Computed values

Calculations on a Zn atom (bonded to 4 O; 3.52 Å from the defect) at an O vacancy holding one H (charge -1; as H on metal; the missing O was bonded to 4 Zn; nearest metals Zn at 1.7 Å, Zn at 2.1 Å, Zn at 2.2 Å, Zn at 2.7 Å and Ga at 3.1 Å) in gallium zinc oxide (amorphous, 1 Ga per 5 Zn) with r2SCAN meta-GGA (remark: not checked against measurements; a learned potential made the glass; it may ionize in a larger cell; metals trap two of the electrons, and in HSE06 such forms are almost never as stable as charge +1; without the cell's charged background, about 0.2 eV higher per unit of positive charge; with the core hole its sign may differ) yield an initial-state Zn 1s binding-energy shift (relative to its element's mean in the defect-free film) of 0.27 eV and an initial-state Zn 1s binding-energy shift (relative to the same atom without the defect) of 0.08 eV.

Calculations on a Zn atom (bonded to 4 O; 3.00 Å from the defect) at interstitial H (charge +1; as a hydroxyl; nearest metals Zn at 2.3 Å, Zn at 2.4 Å, In at 2.6 Å, In at 2.6 Å and In at 2.8 Å) in amorphous In-Ga-Zn-O (In:Ga:Zn = 3:1:2) with r2SCAN meta-GGA (remark: not checked against measurements; a learned potential made the glass; without the cell's charged background, about 0.2 eV higher per unit of positive charge; with the core hole its sign may differ) yield an initial-state Zn 1s binding-energy shift (relative to its element's mean in the defect-free film) of 0.06 eV and an initial-state Zn 1s binding-energy shift (relative to the same atom without the defect) of -0.05 eV.

Calculations on a Zn atom (bonded to 4 O; 3.39 Å from the defect) at interstitial H (charge -1; as H on metal; nearest metals Ga at 1.6 Å, Ga at 1.8 Å, Ga at 2.6 Å, Zn at 2.7 Å and Zn at 3.4 Å) in a-InGaZnO4 at a low density of 5.24 g/cm³ with r2SCAN meta-GGA (remark: not checked against measurements; a learned potential made the glass; usually not the lowest form at this charge; without the cell's charged background, about 0.2 eV higher per unit of positive charge; with the core hole its sign may differ) yield an initial-state Zn 1s binding-energy shift (relative to its element's mean in the defect-free film) of -0.31 eV and an initial-state Zn 1s binding-energy shift (relative to the same atom without the defect) of -0.01 eV.

With r2SCAN meta-GGA, we obtain for a Zn atom (bonded to 4 O; 3.46 Å from the defect) at interstitial H (charge -1; as a hydroxyl; nearest metals Zn at 2.4 Å, In at 2.5 Å, In at 2.6 Å, In at 2.9 Å and In at 3.1 Å) in amorphous In-Ga-Zn-O (In:Ga:Zn = 5:1:3) (remark: not checked against measurements; a learned potential made the glass; it may ionize in a larger cell; metals trap two of the electrons, and in HSE06 such forms are almost never as stable as charge +1; includes a lasting rearrangement of the glass; without the cell's charged background, about 0.2 eV higher per unit of positive charge; with the core hole its sign may differ) an initial-state Zn 1s binding-energy shift (relative to its element's mean in the defect-free film) of -0.21 eV and an initial-state Zn 1s binding-energy shift (relative to the same atom without the defect) of 0.12 eV.

With r2SCAN meta-GGA, we obtain for a Zn atom (bonded to 4 O and 1 H; to 4 O without the defect; 1.83 Å from the defect) at interstitial H (charge -1; as H on metal; nearest metals Zn at 1.6 Å, Zn at 1.8 Å, Zn at 1.8 Å, Zn at 2.5 Å and Zn at 3.3 Å) in indium zinc oxide (amorphous, 1 In per 3 Zn) (remark: not checked against measurements; a learned potential made the glass; usually not the lowest form at this charge; without the cell's charged background, about 0.2 eV higher per unit of positive charge; with the core hole its sign may differ) an initial-state Zn 1s binding-energy shift (relative to its element's mean in the defect-free film) of 0.25 eV and an initial-state Zn 1s binding-energy shift (relative to the same atom without the defect) of -0.10 eV.

Calculations on a Zn atom (neighbours O at 1.89, 1.98, 2.01 and 2.12 Å; nearest metal Zn at 2.80 Å) in amorphous Ga-Zn oxide (Ga:Zn = 1:1) (defect-free, quenched sample 2) with r2SCAN meta-GGA (remark: not checked against measurements; a learned potential made the glass) yield an initial-state Zn 1s binding-energy shift (relative to its element's mean in the defect-free film) of -0.03 eV.

With r2SCAN meta-GGA, we obtain for a Zn atom (bonded to 4 O; 4.00 Å from the defect) at an O vacancy holding one H (charge -1; as H on metal; the missing O was bonded to 1 In and 3 Zn; nearest metals Ga at 1.5 Å, In at 1.8 Å, Zn at 2.5 Å, Zn at 2.6 Å and Zn at 3.3 Å) in amorphous In-Ga-Zn oxide (In:Ga:Zn = 1:1:4) (remark: not checked against measurements; a learned potential made the glass; metals trap two of the electrons, and in HSE06 such forms are almost never as stable as charge +1; without the cell's charged background, about 0.2 eV higher per unit of positive charge; with the core hole its sign may differ) an initial-state Zn 1s binding-energy shift (relative to its element's mean in the defect-free film) of 0.20 eV and an initial-state Zn 1s binding-energy shift (relative to the same atom without the defect) of -0.12 eV.

With r2SCAN meta-GGA, we obtain for a Zn atom (bonded to 4 O; to 5 O without the defect; 2.03 Å from the defect) at an O vacancy (charge 0; the missing O was bonded to 2 Ga and 1 Zn; nearest metals Ga at 1.5 Å, Ga at 1.6 Å, Zn at 2.0 Å, Zn at 2.7 Å and Zn at 3.6 Å) in gallium zinc oxide (amorphous, 1 Ga per 2 Zn) (remark: not checked against measurements; a learned potential made the glass; with the core hole its sign may differ) an initial-state Zn 1s binding-energy shift (relative to its element's mean in the defect-free film) of 0.90 eV and an initial-state Zn 1s binding-energy shift (relative to the same atom without the defect) of 0.90 eV.

With r2SCAN meta-GGA, we obtain for a Zn atom (neighbours O at 1.93, 1.94, 1.96 and 2.11 Å; nearest metal Ga at 2.89 Å) in amorphous In-Ga-Zn-O (In:Ga:Zn = 1:1:2) (defect-free quenched configuration #4) (remark: not checked against measurements; a learned potential made the glass) an initial-state Zn 1s binding-energy shift (relative to its element's mean in the defect-free film) of -0.35 eV.

With r2SCAN meta-GGA, we obtain for a Zn atom (with a share of the trapped electrons; neighbours O at 1.99, 2.08 and 2.16 Å; nearest metal Ga at 2.52 Å; 1.64 Å from the defect) at an O vacancy (charge 0; the missing O was bonded to 1 In, 1 Ga and 1 Zn; nearest metals Ga at 1.4 Å, Zn at 1.6 Å, In at 2.4 Å, Ga at 3.1 Å and In at 3.4 Å) in amorphous In-Ga-Zn-O (In:Ga:Zn = 1:3:2) (remark: not checked against measurements; a learned potential made the glass; with the core hole its sign may differ) an initial-state Zn 1s binding-energy shift (relative to its element's mean in the defect-free film) of 0.60 eV and an initial-state Zn 1s binding-energy shift (relative to the same atom without the defect) of 0.98 eV.

With r2SCAN meta-GGA, we obtain for a Zn atom (bonded to 5 O; 3.57 Å from the defect) at an O vacancy (charge +2; the missing O was bonded to 3 In and 2 Zn; nearest metals In at 2.5 Å, In at 2.5 Å, Zn at 2.5 Å, In at 2.6 Å and Zn at 2.7 Å) in indium zinc oxide (amorphous, 1 In per 5 Zn) (remark: not checked against measurements; a learned potential made the glass; without the cell's charged background, about 0.2 eV higher per unit of positive charge; with the core hole its sign may differ) an initial-state Zn 1s binding-energy shift (relative to its element's mean in the defect-free film) of -0.16 eV and an initial-state Zn 1s binding-energy shift (relative to the same atom without the defect) of 0.05 eV.

Calculations on a Zn atom (neighbours O at 1.96, 1.96 and 1.98 Å; H at 1.65 Å; nearest metal Ga at 3.03 Å; 1.65 Å from the defect) at an O vacancy holding one H (charge -1; as H on metal; the missing O was bonded to 1 In, 1 Ga and 1 Zn; nearest metals Ga at 1.4 Å, In at 1.8 Å, Zn at 2.2 Å, In at 3.2 Å and Zn at 3.3 Å) in amorphous In-Ga-Zn-O (In:Ga:Zn = 4:2:3) with r2SCAN meta-GGA (remark: not checked against measurements; a learned potential made the glass; it may ionize in a larger cell; metals trap two of the electrons, and in HSE06 such forms are almost never as stable as charge +1; without the cell's charged background, about 0.2 eV higher per unit of positive charge; with the core hole its sign may differ) yield an initial-state Zn 1s binding-energy shift (relative to its element's mean in the defect-free film) of 0.14 eV and an initial-state Zn 1s binding-energy shift (relative to the same atom without the defect) of 0.53 eV.

Calculations on a Zn atom (bonded to 5 O; 3.40 Å from the defect) at interstitial H (charge +1; as a hydroxyl; nearest metals Ga at 2.3 Å, Zn at 2.5 Å, In at 2.6 Å, In at 2.9 Å and Ga at 2.9 Å) in amorphous In-Ga-Zn oxide (In:Ga:Zn = 1:3:6) with r2SCAN meta-GGA (remark: not checked against measurements; a learned potential made the glass; without the cell's charged background, about 0.2 eV higher per unit of positive charge; with the core hole its sign may differ) yield an initial-state Zn 1s binding-energy shift (relative to its element's mean in the defect-free film) of 0.14 eV and an initial-state Zn 1s binding-energy shift (relative to the same atom without the defect) of 0.09 eV.

Calculations on a Zn atom (bonded to 4 O; 3.26 Å from the defect) at an O vacancy (charge 0; the missing O was bonded to 3 In and 1 Zn; nearest metals Zn at 1.9 Å, In at 2.1 Å, In at 2.2 Å, In at 2.7 Å and Zn at 3.3 Å) in amorphous In-Zn oxide (In:Zn = 1:1) with r2SCAN meta-GGA (remark: not checked against measurements; a learned potential made the glass; the structure isn't a minimum in HSE06; it may ionize in a larger cell; with the core hole its sign may differ) yield an initial-state Zn 1s binding-energy shift (relative to its element's mean in the defect-free film) of -0.09 eV and an initial-state Zn 1s binding-energy shift (relative to the same atom without the defect) of 0.05 eV.

Calculations on a Zn atom (bonded to 5 O; 3.35 Å from the defect) at an O vacancy (charge 0; the missing O was bonded to 2 In and 1 Zn; nearest metals In at 1.7 Å, Zn at 1.8 Å, In at 1.9 Å, In at 3.3 Å and Zn at 3.3 Å) in amorphous In-Ga-Zn-O (In:Ga:Zn = 3:1:1) with r2SCAN meta-GGA (remark: not checked against measurements; a learned potential made the glass; it may ionize in a larger cell; includes a lasting rearrangement of the glass; with the core hole its sign may differ) yield an initial-state Zn 1s binding-energy shift (relative to its element's mean in the defect-free film) of -0.05 eV and an initial-state Zn 1s binding-energy shift (relative to the same atom without the defect) of 0.15 eV.

With r2SCAN meta-GGA, we obtain for a Zn atom (bonded to 5 O; to 4 O without the defect; 3.00 Å from the defect) at interstitial H (charge -1; as a hydroxyl; nearest metals Zn at 2.6 Å, In at 2.7 Å, In at 2.7 Å, In at 2.8 Å and Zn at 3.0 Å) in amorphous In-Ga-Zn-O (In:Ga:Zn = 2:1:2) (remark: not checked against measurements; a learned potential made the glass; metals trap two of the electrons, and in HSE06 such forms are almost never as stable as charge +1; includes a lasting rearrangement of the glass; without the cell's charged background, about 0.2 eV higher per unit of positive charge; with the core hole its sign may differ) an initial-state Zn 1s binding-energy shift (relative to its element's mean in the defect-free film) of -0.49 eV and an initial-state Zn 1s binding-energy shift (relative to the same atom without the defect) of -0.23 eV.